{"formula": "Rb2Te5", "sg": "C2/m", "case": "(001) surface, 10.2 Å film", "xc": "HSE06", "mean nearest-neighbour (NN) spacing [Å]": 3.059, "slab thickness between the outermost nuclei [Å]": 8.270, "min. internuclear distance [Å]": 2.787}
{"formula": "Hf4RhAu", "sg": "No. 123", "xc": "rev-vdW-DF2", "DOS within ~0.4 eV of EF [states/eV per atom]": 0.608}
{"formula": "Sr2ZrMnO6", "sg": "No. 225", "xc": "HSE06", "remark": "not the ground state", "formation energy [eV atom⁻¹]": -2.86}
{"formula": "TiCrP", "sg": "No. 189", "xc": "PBEsol", "elastic constant C33 [GPa]": 332.7, "elastic constant C44 [GPa]": 160.3, "ν_VRH": 0.247, "polycrystalline longitudinal sound velocity [km s⁻¹]": 8.300, "polycrystalline transverse sound velocity [km s⁻¹]": 4.808, "θD from the mean sound velocity [K]": 686.5}
{"formula": "cadmium oxide (CdO)", "sg": "No. 87", "case": "(101) surface, 10.4 Å thick film", "xc": "vdW-DF3-opt2", "remark": "doubtful: it includes the strain energy of another functional's geometry", "γ_surf [J m⁻²]": 0.58, "lab value": "CdO (Fm-3m): mean surface energy = 0.5 J/m² (rough surface enthalpy from heat of dissolution of powder, heat of solution calorimetry)"}
{"formula": "Au3Ag3Al2", "sg": "No. 189", "case": "neutral gold on the silver site (AuAg), relative to the pure elements, supercell of 24 atoms", "xc": "r2SCAN+D4", "defect formation enthalpy ΔHf [eV]": 0.00}
{"formula": "(110) Pt5Pd surface", "sg": "No. 123", "case": "5.9 Å thick film", "xc": "PBEsol", "calculated bandgap [eV]": 0.00}
{"formula": "PdGeBi", "sg": "No. 12", "xc": "r2SCAN", "volume per atom [A^3/atom]": 22.4}